First-principles data

CaAuSb (space group P63mc)
functional: optB86b-vdW
calculated Eg: 0.00 eV